Relaxed structures from a DFT study of the perfect screw dislocation in InP (F-43m)

They can include metastable forms and reference structures, such as a clean host or a free molecule. Learned potentials proposed many of the starting structures, and made any amorphous part.

A clean dipole's atoms and cell (144 In and 144 P atoms), relaxed in r2SCAN:
288
Lattice="22.318 -20.4615 2.0879 21.3398 20.4615 -2.0898 0 0 8.3535" pbc="T T T"
P 12.858 9.738 -0.944
In 27.397 7.349 -0.674
In 15.31 10.429 -0.717
In 29.835 10.787 -0.719
P 24.992 6.442 -0.593
In 20.12 7.196 -0.598
P 20.112 9.759 -0.552
P 27.41 9.911 -0.593
P 15.367 12.945 -0.616
In 22.518 10.653 -0.506
In 17.701 13.962 -0.389
P 22.479 13.211 -0.332
In 24.876 14.128 -0.336
P 17.712 16.509 -0.072
In 20.028 17.465 0.041
P 24.674 16.662 0.054
P 2.017 -0.405 0.371
In 4.418 0.481 0.431
P 36.499 -4.106 0.537
In 40.82 0.372 0.471
P 11.41 -3.833 0.621
P 38.423 -0.542 0.623
P 4.38 3.042 0.569
P 9.194 -0.306 0.661
In 6.767 3.961 0.715
In 35.919 3.77 0.821
In 30.848 -2.654 0.892
In 11.615 0.446 0.876
P 11.65 3.006 0.936
P 35.917 6.331 0.894
In 9.198 7.308 0.857
In 10.985 -6.355 0.967
In 32.734 -6.389 1.112
P 33.486 3.041 1.141
In 11.625 10.6 1.112
In 33.47 0.492 1.189
P 14.083 6.322 1.19
In 31.027 7.303 1.236
In 14.08 3.758 1.256
P 31.022 9.864 1.33
P 31.03 -0.181 1.428
In 28.605 3.943 1.397
P 28.601 6.496 1.398
In 16.503 7.143 1.394
P 16.498 9.698 1.427
P 32.956 -3.861 1.465
P 16.548 -0.601 1.497
P 18.945 2.899 1.473
P 26.213 3.037 1.514
In 21.353 3.804 1.537
P 21.353 6.366 1.489
In 23.761 7.264 1.499
In 18.901 10.579 1.548
In 26.162 10.738 1.512
P 8.542 -7.097 1.566
In 18.959 0.336 1.629
In 26.254 0.475 1.616
P 23.758 9.826 1.564
P 23.853 -0.408 1.708
P 18.871 13.135 1.716
P 26.146 13.295 1.698
In 21.261 14.04 1.787
P 28.78 -3.749 1.926
P 21.609 -3.88 2.039
In 23.974 -2.953 1.997
P 21.12 16.581 2.139
In 23.485 17.509 2.179
In 16.782 -3.07 2.299
In 5.721 -2.895 2.301
In 21.75 -6.421 2.39
P 19.36 -7.325 2.461
P 26.636 -7.167 2.476
In 29.047 -6.248 2.521
P 42.076 -0.472 2.513
P 5.611 -0.346 2.53
In 0.811 0.444 2.489
In 21.854 -16.644 2.638
P 24.249 -10.632 2.612
In 19.391 -9.881 2.629
P 19.447 -17.535 2.708
P 21.847 -14.085 2.686
In 24.255 -13.193 2.679
P 16.989 -10.761 2.749
In 26.654 -9.724 2.661
In 7.993 0.547 2.717
In 39.539 3.753 2.724
P 29.087 -13.952 2.787
In 16.997 -13.316 2.781
P 31.511 -10.594 2.848
In 14.546 -6.58 2.844
P 36.45 -4.078 2.783
In 12.397 -2.963 2.816
In 37.104 0.302 2.783
P 7.993 3.103 2.798
P 37.123 2.878 2.877
P 12.11 -7.312 3.046
P 12.821 -0.435 3.008
In 10.425 3.878 2.997
P 10.427 6.441 2.972
In 34.683 7.175 3.017
In 12.114 -9.862 3.066
P 33.94 -7.311 3.22
In 12.865 7.197 3.249
P 12.85 9.761 3.232
P 34.651 -0.432 3.256
In 32.25 3.869 3.268
P 32.247 6.429 3.293
In 36.375 -6.58 3.421
In 34.226 -2.961 3.449
P 15.294 2.871 3.387
P 14.621 -4.078 3.482
In 15.274 0.297 3.482
In 29.82 0.544 3.548
P 29.818 3.099 3.468
In 17.717 3.723 3.541
P 17.732 6.281 3.477
In 27.386 7.354 3.497
In 15.248 10.629 3.459
In 29.809 10.772 3.456
P 22.591 2.997 3.637
In 24.998 3.878 3.603
P 24.987 6.441 3.582
In 20.134 7.184 3.578
P 20.13 9.742 3.626
P 27.387 9.911 3.581
P 15.201 13.224 3.558
In 7.218 -6.248 3.743
P 27.438 -0.349 3.735
In 22.531 10.64 3.669
P 20.243 -0.468 3.751
In 22.637 0.445 3.776
P 22.498 13.194 3.841
In 17.629 14.006 3.789
In 24.893 14.103 3.83
In 38.611 -3.07 3.965
In 27.549 -2.897 3.965
P 25.163 -3.802 4.121
In 20.516 -2.994 4.134
P 17.398 16.555 4.062
P 18.2 -3.952 4.249
P 24.672 16.63 4.233
In 19.823 17.447 4.2
P 6.951 -3.749 4.339
P 22.968 -7.251 4.508
In 25.366 -6.335 4.512
In 18.189 -6.5 4.565
P 2.024 -0.407 4.559
In 40.787 0.334 4.629
In 4.425 0.477 4.649
P 23.084 -17.466 4.715
In 25.491 -16.582 4.749
P 20.602 -10.702 4.73
In 23.008 -9.808 4.682
P 30.371 -7.094 4.699
P 25.484 -14.019 4.771
In 20.611 -13.265 4.776
P 27.898 -10.541 4.772
P 15.855 -7.519 4.793
P 11.127 -3.86 4.801
P 38.376 -0.601 4.766
P 9.201 -0.181 4.836
P 4.385 3.039 4.753
P 18.198 -14.14 4.878
In 27.883 -13.1 4.855
In 15.797 -10.036 4.894
In 30.324 -9.67 4.896
In 6.778 3.948 4.868
In 35.911 3.759 5.012
In 9.203 7.313 5.028
P 13.345 -10.732 5.122
In 11.641 0.492 5.074
P 11.658 3.041 5.122
P 35.913 6.323 5.079
In 10.905 -6.387 5.154
In 32.814 -6.353 5.298
P 33.48 3.006 5.33
In 11.635 10.62 5.301
In 9.019 -2.654 5.372
In 33.444 0.445 5.39
In 14.092 3.771 5.439
P 14.089 6.332 5.366
In 31.032 7.317 5.408
In 16.509 7.152 5.528
P 16.506 9.709 5.518
P 31.032 9.881 5.497
P 33.239 -3.832 5.643
P 16.593 -0.543 5.643
P 31.024 -0.306 5.604
In 28.597 3.966 5.55
P 28.602 6.515 5.565
P 8.483 -7.12 5.75
P 14.67 -4.106 5.728
P 18.957 2.924 5.658
P 26.21 3.044 5.695
In 21.365 3.813 5.719
P 21.355 6.37 5.677
In 23.761 7.26 5.68
In 18.905 10.591 5.704
In 26.152 10.716 5.702
In 18.991 0.371 5.799
In 26.247 0.483 5.833
P 23.749 9.818 5.751
P 18.88 13.149 5.843
P 23.846 -0.405 5.893
P 26.115 13.267 5.893
In 21.274 14.05 5.942
P 28.721 -3.828 6.053
In 16.924 -3.036 6.228
In 23.969 -2.95 6.198
P 21.108 16.596 6.234
P 21.597 -3.866 6.294
In 23.48 17.512 6.33
In 30.992 -2.733 6.448
In 5.698 -2.964 6.479
P 26.603 -7.194 6.638
In 21.762 -6.412 6.587
P 19.368 -7.313 6.687
In 29.011 -6.311 6.681
P 42.036 -0.477 6.687
P 5.657 -0.383 6.714
In 0.783 0.424 6.659
In 21.842 -16.662 6.813
In 24.245 -13.206 6.848
P 24.236 -10.647 6.779
In 19.392 -9.871 6.825
In 26.639 -9.745 6.831
In 14.57 -6.539 6.758
In 12.539 -3.023 6.771
P 19.433 -17.565 6.868
P 21.839 -14.101 6.854
In 8.014 0.632 6.928
In 39.546 3.715 6.896
P 29.094 -13.959 6.956
In 16.994 -13.311 7.004
P 16.993 -10.754 7.013
P 31.521 -10.584 7.03
In 37.117 0.263 6.965
P 7.983 3.163 6.991
P 37.128 2.847 7.053
In 12.125 -9.84 7.228
P 12.15 -7.282 7.184
P 12.845 -0.483 7.174
In 10.427 3.892 7.184
P 10.421 6.447 7.151
In 34.697 7.207 7.191
P 33.978 -7.283 7.434
P 34.673 -0.486 7.444
In 32.26 3.901 7.433
In 12.857 7.185 7.426
P 32.259 6.459 7.466
P 15.299 2.855 7.565
P 29.816 3.167 7.626
In 15.29 0.268 7.653
In 29.845 0.636 7.69
In 17.71 3.745 7.72
P 17.709 6.316 7.655
In 34.367 -3.025 7.848
P 22.588 2.981 7.817
In 24.994 3.881 7.784
In 36.399 -6.54 7.86
In 7.182 -6.311 7.939
P 20.211 -0.481 7.93
P 27.487 -0.381 7.905
In 22.615 0.423 7.961
In 27.527 -2.962 8.139
In 9.163 -2.733 8.171
P 25.161 -3.829 8.296
In 20.314 -3.017 8.33
In 38.754 -3.035 8.391
P 17.888 -3.906 8.468
P 6.893 -3.828 8.566
P 22.987 -7.267 8.689
In 18.119 -6.455 8.741
In 25.381 -6.356 8.7
P 23.073 -17.479 8.891
In 25.48 -16.581 8.923
P 25.472 -14.02 8.946
P 20.618 -10.719 8.904
P 27.877 -10.56 8.946
In 23.019 -9.822 8.861
P 30.312 -7.123 8.869
In 20.621 -13.279 8.951
In 27.878 -13.12 9.027
P 15.691 -7.234 8.972
P 18.221 -14.186 9.051
In 15.739 -9.829 9.071
In 30.298 -9.693 9.072
P 13.341 -10.693 9.298

A clean dipole's atoms and cell (144 In and 144 P atoms), relaxed in r2SCAN:
288
Lattice="22.2016 -20.4781 2.0883 21.4945 20.4781 -2.0887 0 0 8.3535" pbc="T T T"
P 28.961 9.841 -0.825
P 14.441 9.701 -0.668
In 14.431 7.145 -0.649
In 16.841 10.594 -0.55
In 24.1 10.719 -0.599
P 19.295 6.398 -0.537
In 21.704 7.275 -0.545
P 21.689 9.835 -0.532
P 16.83 13.151 -0.456
P 24.076 13.279 -0.47
In 26.477 14.192 -0.535
In 19.23 14.043 -0.4
P 19.17 16.594 -0.172
In 21.546 17.502 -0.126
P 40.068 -0.468 0.137
In 31.27 0.544 0.095
P 21.48 20.053 0.125
P 3.58 -0.366 0.198
In 42.451 0.438 0.171
In 29.006 -2.851 0.316
In 5.988 0.487 0.373
In 37.498 3.747 0.471
P 35.09 2.832 0.627
P 5.922 3.044 0.564
P 9.986 -7.488 0.802
In 8.342 3.844 0.754
P 8.348 6.415 0.831
In 32.638 7.19 0.856
P 32.641 9.747 0.892
In 31.733 -9.799 1.177
P 30.189 6.498 1.209
In 10.778 7.17 1.199
P 10.788 9.731 1.158
P 31.688 -7.199 1.272
In 30.203 3.961 1.263
In 27.755 10.741 1.304
P 11.153 -0.618 1.426
P 13.261 2.886 1.387
In 25.337 7.313 1.438
In 13.203 10.572 1.376
P 27.785 13.316 1.439
In 34.119 -6.413 1.472
P 27.779 3.106 1.476
P 15.655 6.334 1.467
P 22.926 6.435 1.54
In 18.063 7.212 1.546
P 18.051 9.771 1.549
P 25.335 9.877 1.462
P 8.858 -4.038 1.584
In 15.663 3.775 1.564
In 22.943 3.875 1.626
In 20.458 10.652 1.569
In 15.604 14.017 1.619
P 33.958 -3.815 1.675
In 27.716 0.562 1.665
P 20.538 2.988 1.667
P 20.43 13.208 1.685
In 22.833 14.097 1.656
P 25.365 -0.4 1.842
In 36.437 -3.038 1.866
In 13.469 0.364 1.91
In 20.617 0.437 1.921
P 18.225 -0.457 1.995
P 22.684 16.637 1.969
P 4.894 -3.754 2.061
In 25.412 -2.969 2.089
P 36.318 -0.485 2.083
P 23.036 -3.844 2.167
In 11.185 -3.101 2.224
In 18.313 -3.009 2.224
In 38.764 0.384 2.197
P 15.92 -3.902 2.346
In 2.366 0.473 2.296
P 20.89 -17.487 2.476
In 23.296 -16.603 2.514
P 20.782 -7.274 2.452
In 15.96 -6.458 2.516
In 23.186 -6.385 2.48
P 7.158 -0.259 2.511
P 38.732 2.931 2.538
P 23.277 -14.042 2.597
In 18.41 -13.277 2.591
P 18.401 -10.715 2.588
In 20.809 -9.831 2.568
In 4.713 3.903 2.644
P 16 -14.165 2.666
In 25.683 -13.155 2.699
P 25.687 -10.593 2.674
P 13.559 -7.338 2.721
P 28.138 -7.152 2.697
In 13.56 -9.896 2.761
In 28.105 -9.724 2.835
In 8.679 -6.444 2.76
In 33.867 3.733 2.814
P 9.578 3.099 2.901
P 33.879 6.296 2.879
In 7.131 -2.767 2.966
In 31.349 0.546 3.038
In 31.378 10.68 2.964
In 9.504 0.553 3.185
In 28.977 -2.771 3.259
P 31.427 3.088 3.325
P 12.011 6.339 3.347
In 28.97 7.314 3.34
In 12.013 3.765 3.41
P 28.966 9.88 3.366
P 35.406 -7.345 3.504
In 30.528 -6.44 3.465
P 26.551 6.476 3.518
In 14.424 7.191 3.526
P 14.408 9.758 3.507
In 26.566 3.917 3.58
P 19.285 6.372 3.639
In 21.694 7.256 3.631
P 21.688 9.816 3.642
In 16.822 10.619 3.627
In 24.097 10.7 3.573
In 26.499 14.146 3.62
P 29.003 -0.263 3.713
P 16.887 2.923 3.688
P 24.164 3.034 3.718
In 19.299 3.811 3.737
P 16.795 13.181 3.723
P 24.086 13.256 3.7
In 19.202 14.063 3.784
P 37.767 -3.904 3.878
In 24.216 0.479 3.926
In 33.033 -3.101 4.002
In 40.16 -3.011 3.999
P 21.835 -0.421 4.01
In 16.917 0.378 4.029
P 19.113 16.616 4.021
In 3.565 -2.967 4.135
P 14.472 -0.491 4.142
In 21.511 17.511 4.09
P 26.739 -3.755 4.164
P 40.073 -0.459 4.226
P 19.524 -3.881 4.308
In 21.9 -2.972 4.261
In 35.319 0.363 4.321
In 42.465 0.434 4.302
P 21.433 20.065 4.316
In 14.589 -3.043 4.359
P 3.517 -0.398 4.383
In 19.584 -6.432 4.536
P 24.513 -17.451 4.594
In 19.651 -16.661 4.577
P 17.185 -7.322 4.592
P 24.427 -7.202 4.608
P 30.706 -4.036 4.643
P 12.109 -3.816 4.551
In 5.868 0.563 4.56
P 19.636 -14.099 4.674
In 22.048 -13.213 4.682
P 22.038 -10.651 4.669
In 17.198 -9.879 4.686
In 24.449 -9.764 4.738
In 26.829 -6.287 4.673
In 37.511 3.778 4.669
P 26.893 -14.02 4.793
In 14.794 -13.326 4.784
P 14.799 -10.771 4.803
In 12.27 -6.414 4.755
P 33.002 -0.618 4.799
P 5.931 3.107 4.751
P 29.317 -10.642 4.949
P 35.111 2.886 4.851
In 29.31 -13.197 4.97
P 9.838 -7.199 4.954
In 8.354 3.963 4.969
P 8.34 6.5 5.022
In 32.623 7.166 4.984
P 32.625 9.729 4.986
In 31.773 -10.003 5.343
P 31.834 -7.486 5.421
P 30.195 6.416 5.387
In 10.786 7.187 5.413
P 10.782 9.745 5.414
In 30.191 3.844 5.468
In 27.729 10.731 5.494
In 34.237 -6.64 5.643
P 13.242 2.831 5.587
P 15.647 6.318 5.629
In 25.322 7.311 5.615
P 25.316 9.869 5.645
In 13.203 10.563 5.611
P 27.77 3.045 5.659
In 15.648 3.751 5.746
P 22.917 6.429 5.718
In 18.058 7.206 5.716
P 18.054 9.77 5.709
In 20.464 10.656 5.736
P 27.742 13.288 5.653
P 34.411 -4.126 5.849
P 20.534 2.988 5.839
In 22.939 3.87 5.799
P 20.446 13.216 5.842
In 15.59 14.001 5.835
In 22.852 14.114 5.819
In 7.157 -2.854 5.908
In 27.835 0.487 5.85
In 36.696 -3.071 6.041
P 25.427 -0.364 6.026
P 18.218 -0.47 6.09
In 20.602 0.435 6.054
In 9.42 0.539 6.127
P 22.775 16.661 6.132
P 4.805 -3.815 6.193
In 25.53 -2.91 6.243
In 18.279 -3.022 6.344
P 36.65 -0.526 6.284
In 13.374 0.335 6.337
P 15.894 -3.928 6.4
P 23.128 -3.815 6.356
In 38.981 0.413 6.379
In 2.338 0.471 6.485
P 20.89 -17.493 6.643
P 20.801 -7.258 6.647
P 7.091 -0.372 6.596
In 23.294 -16.608 6.686
In 15.941 -6.481 6.656
In 23.205 -6.361 6.671
P 38.777 2.945 6.71
P 23.274 -14.05 6.77
In 18.419 -13.261 6.774
P 18.411 -10.7 6.78
P 25.672 -10.617 6.844
In 20.82 -9.818 6.753
P 13.54 -7.366 6.775
P 28.096 -7.2 6.835
In 4.708 3.917 6.83
P 16.01 -14.139 6.865
In 25.684 -13.176 6.873
In 13.552 -9.924 6.879
P 30.646 -4.027 6.91
In 11.13 -3.185 6.877
In 28.086 -9.76 6.993
P 9.56 2.978 7.039
In 33.817 3.768 7.011
P 33.033 -0.674 7.066
P 33.842 6.338 7.06
In 31.42 10.473 7.144
In 8.691 -6.542 7.191
In 30.539 -6.544 7.388
P 11.187 -0.673 7.511
P 31.409 2.988 7.541
P 12.014 6.296 7.519
In 28.952 7.289 7.488
In 11.973 3.736 7.571
P 8.799 -4.025 7.67
In 32.978 -3.186 7.702
In 26.551 3.903 7.75
P 26.537 6.458 7.684
P 35.391 -7.358 7.804
P 16.925 2.953 7.867
P 24.149 3.022 7.894
In 19.324 3.843 7.913
P 28.941 -0.369 7.982
In 24.183 0.466 8.094
P 37.744 -3.925 8.181
In 40.129 -3.02 8.236
P 21.784 -0.417 8.174
In 35.221 0.336 8.237
In 17.131 0.42 8.198
In 3.683 -2.912 8.334
P 14.8 -0.52 8.296
P 26.654 -3.813 8.383
In 21.862 -2.971 8.4
P 19.465 -3.865 8.469
In 14.848 -3.066 8.538
In 19.554 -6.419 8.707
P 12.563 -4.125 8.73
P 24.507 -17.448 8.773
In 19.68 -16.641 8.753
P 19.652 -14.088 8.85
P 22.046 -10.654 8.847
P 17.146 -7.302 8.767
P 24.441 -7.218 8.788
In 22.059 -13.211 8.858
In 17.173 -9.865 8.864
In 24.455 -9.773 8.915
In 12.389 -6.639 8.935
In 26.854 -6.331 8.865
P 26.903 -14.002 8.983
In 14.768 -13.294 8.967
P 14.757 -10.726 8.985
P 29.317 -10.593 9.134
In 29.32 -13.156 9.181

A clean dipole's atoms and cell (144 In and 144 P atoms), relaxed in r2SCAN:
288
Lattice="22.2941 -20.4632 2.0882 21.3374 20.4632 -2.0899 0 0 8.3535" pbc="T T T"
P 12.851 9.73 -0.962
In 27.377 7.354 -0.676
In 15.301 10.429 -0.746
In 29.818 10.79 -0.735
P 15.364 12.947 -0.678
P 24.978 6.434 -0.591
In 20.109 7.193 -0.603
P 20.1 9.756 -0.573
P 27.394 9.914 -0.606
In 22.505 10.646 -0.525
P 22.465 13.203 -0.367
In 17.697 13.96 -0.428
In 24.864 14.108 -0.377
P 17.711 16.511 -0.134
P 24.638 16.643 -0.031
In 20.034 17.46 -0.005
P 2.013 -0.414 0.337
P 36.439 -4.093 0.441
In 40.798 0.364 0.438
In 4.411 0.479 0.423
P 4.373 3.038 0.549
P 38.402 -0.551 0.592
P 9.226 -0.235 0.596
P 11.53 -3.86 0.729
In 6.764 3.95 0.667
In 35.886 3.757 0.809
In 11.645 0.469 0.905
P 35.89 6.321 0.891
In 9.191 7.304 0.858
In 10.999 -6.369 0.997
P 11.656 3.024 0.951
In 32.698 -6.363 1.076
In 9.228 -2.736 1.122
P 33.45 3.019 1.133
In 11.619 10.602 1.089
In 33.408 0.467 1.2
P 14.08 6.332 1.189
In 31.009 7.302 1.222
P 32.82 -3.811 1.269
In 14.084 3.771 1.267
P 31.003 9.863 1.315
In 28.587 3.945 1.391
P 28.584 6.496 1.391
In 16.499 7.15 1.387
P 16.492 9.705 1.402
P 8.535 -7.095 1.537
P 16.534 -0.602 1.528
P 30.982 -0.279 1.492
P 18.93 2.894 1.486
P 26.199 3.031 1.538
P 21.335 6.359 1.488
In 23.742 7.253 1.497
P 23.734 9.811 1.548
In 18.896 10.582 1.527
In 26.136 10.711 1.501
In 21.337 3.798 1.553
P 23.845 -0.415 1.748
In 18.945 0.332 1.655
In 26.245 0.47 1.698
P 18.87 13.139 1.678
P 26.108 13.261 1.669
In 21.262 14.041 1.755
P 28.597 -3.838 2.002
In 23.998 -2.96 2.034
P 21.62 -3.879 2.082
In 5.686 -2.96 2.139
P 21.142 16.585 2.092
In 23.519 17.503 2.137
In 30.811 -2.696 2.337
In 21.74 -6.423 2.417
In 16.777 -3.063 2.356
P 19.348 -7.326 2.494
P 26.588 -7.201 2.503
P 42.047 -0.48 2.481
P 5.654 -0.386 2.474
In 0.805 0.436 2.453
In 21.83 -16.654 2.621
P 24.215 -10.649 2.623
In 19.372 -9.884 2.645
In 29 -6.317 2.56
P 19.425 -17.545 2.692
P 21.82 -14.096 2.684
In 24.226 -13.207 2.672
In 26.617 -9.751 2.673
P 36.458 -4.1 2.678
In 37.072 0.298 2.747
In 8.015 0.632 2.661
In 39.514 3.749 2.708
P 29.059 -13.963 2.771
In 16.972 -13.32 2.784
P 16.969 -10.763 2.77
P 7.983 3.161 2.778
P 31.48 -10.599 2.856
In 14.535 -6.59 2.899
P 37.098 2.874 2.861
In 12.421 -3.033 2.994
P 12.816 -0.475 3.034
In 10.426 3.894 3.004
P 10.424 6.452 2.976
In 34.666 7.179 3.014
In 12.097 -9.86 3.084
P 12.098 -7.309 3.091
P 33.914 -7.31 3.17
P 34.633 -0.473 3.226
In 12.86 7.206 3.245
P 12.842 9.769 3.214
In 34.238 -3.031 3.267
In 32.237 3.885 3.256
P 32.23 6.441 3.284
In 36.351 -6.591 3.362
P 15.284 2.866 3.399
In 15.241 10.632 3.433
In 29.793 10.761 3.443
In 15.256 0.293 3.513
P 29.795 3.157 3.482
P 17.722 6.279 3.473
In 27.374 7.337 3.5
P 15.196 13.227 3.505
P 14.642 -4.1 3.582
In 29.829 0.629 3.6
In 17.707 3.72 3.554
In 24.983 3.882 3.62
P 24.97 6.44 3.583
In 20.123 7.184 3.576
P 20.122 9.744 3.608
P 27.373 9.896 3.57
In 7.183 -6.318 3.701
P 22.578 2.99 3.652
In 22.524 10.642 3.655
In 17.624 14.006 3.748
P 20.228 -0.476 3.778
P 27.469 -0.388 3.787
In 22.618 0.436 3.808
P 22.502 13.199 3.811
In 24.898 14.114 3.807
In 38.593 -3.062 3.904
In 8.995 -2.696 3.923
P 17.397 16.556 4.001
In 27.501 -2.961 4.121
In 19.822 17.446 4.142
P 25.115 -3.821 4.202
In 20.511 -2.999 4.177
P 24.732 16.649 4.193
P 18.189 -3.951 4.306
P 6.781 -3.838 4.259
P 22.944 -7.262 4.539
In 25.341 -6.355 4.549
P 2.03 -0.414 4.514
In 18.176 -6.501 4.6
In 40.762 0.333 4.598
In 4.429 0.471 4.563
P 23.061 -17.474 4.696
In 25.465 -16.579 4.729
P 20.577 -10.708 4.745
In 22.983 -9.819 4.696
P 30.351 -7.095 4.725
P 38.35 -0.602 4.73
P 4.385 3.032 4.723
P 25.458 -14.02 4.766
In 20.586 -13.271 4.775
P 27.875 -10.554 4.779
P 9.166 -0.279 4.769
P 18.175 -14.146 4.877
In 27.862 -13.117 4.851
In 15.782 -10.033 4.917
In 30.297 -9.674 4.907
P 15.843 -7.515 4.85
In 6.773 3.946 4.869
P 6.772 6.498 4.87
P 11.004 -3.811 4.993
In 35.899 3.771 4.997
In 9.198 7.308 5.035
P 13.331 -10.731 5.134
In 31.044 -2.737 5.139
In 11.592 0.467 5.059
P 11.635 3.019 5.126
P 35.895 6.332 5.078
In 10.882 -6.362 5.186
In 32.815 -6.369 5.263
P 33.472 3.024 5.311
In 11.627 10.619 5.287
In 33.461 0.469 5.356
In 14.07 3.758 5.446
P 14.073 6.322 5.362
In 31.012 7.31 5.404
P 33.346 -3.86 5.531
In 16.494 7.146 5.521
P 16.494 9.703 5.492
P 31.011 9.873 5.487
In 28.582 3.951 5.594
P 28.585 6.502 5.576
P 8.466 -7.135 5.72
P 16.587 -0.55 5.67
P 31.042 -0.235 5.664
P 18.949 2.92 5.67
P 26.191 3.039 5.711
In 21.355 3.811 5.731
P 21.346 6.37 5.674
In 23.752 7.264 5.682
P 23.749 9.825 5.736
In 18.891 10.587 5.683
In 26.152 10.732 5.685
P 14.623 -4.093 5.82
In 18.983 0.365 5.828
In 26.227 0.479 5.838
P 18.871 13.146 5.804
P 23.829 -0.413 5.923
P 26.139 13.29 5.864
In 21.264 14.044 5.905
P 28.894 -3.741 6.19
P 21.095 16.59 6.178
In 23.462 17.508 6.249
P 21.574 -3.873 6.346
In 16.901 -3.042 6.287
In 23.941 -2.955 6.275
In 5.771 -2.895 6.42
In 21.744 -6.419 6.619
In 0.792 0.42 6.62
P 19.35 -7.315 6.722
P 26.617 -7.174 6.66
In 29.027 -6.262 6.717
P 42.016 -0.482 6.651
P 5.612 -0.353 6.668
In 21.819 -16.664 6.793
In 24.225 -13.202 6.846
P 24.224 -10.641 6.79
In 19.372 -9.873 6.843
In 26.628 -9.732 6.837
In 14.55 -6.531 6.815
P 19.41 -17.567 6.852
P 21.818 -14.102 6.851
In 12.487 -2.951 6.878
In 37.107 0.271 6.938
In 7.992 0.536 6.852
In 39.526 3.718 6.884
In 16.977 -13.311 7.006
P 16.974 -10.755 7.035
P 31.49 -10.592 7.038
P 37.109 2.853 7.038
P 7.986 3.09 6.962
In 12.106 -9.845 7.239
P 12.129 -7.288 7.204
P 12.841 -0.432 7.183
In 10.412 3.871 7.19
P 10.411 6.43 7.156
In 34.671 7.204 7.192
P 33.945 -7.287 7.41
P 34.656 -0.434 7.43
In 32.232 3.88 7.424
In 12.845 7.177 7.421
P 32.236 6.441 7.458
P 15.292 2.861 7.575
P 17.698 6.316 7.649
In 34.301 -2.953 7.736
In 15.292 0.277 7.675
P 29.806 3.095 7.652
In 17.702 3.747 7.728
In 36.365 -6.531 7.799
In 29.81 0.539 7.762
P 22.572 2.977 7.834
In 24.979 3.869 7.804
In 7.212 -6.261 7.898
P 27.429 -0.351 7.946
P 20.204 -0.486 7.962
In 22.61 0.42 7.995
In 27.587 -2.893 8.194
P 25.212 -3.813 8.331
In 38.716 -3.043 8.327
P 7.079 -3.741 8.423
In 20.301 -3.021 8.383
P 17.876 -3.908 8.525
P 22.981 -7.263 8.714
In 25.377 -6.349 8.719
In 18.102 -6.458 8.778
P 23.046 -17.486 8.869
In 25.453 -16.597 8.898
P 25.446 -14.033 8.939
In 20.602 -13.279 8.95
P 20.601 -10.719 8.918
In 23.003 -9.819 8.871
P 30.281 -7.135 8.894
In 27.846 -13.119 9.022
P 27.848 -10.562 8.954
P 15.674 -7.237 9.021
P 18.202 -14.185 9.053
In 15.717 -9.832 9.094
In 30.27 -9.702 9.081
P 13.318 -10.696 9.313
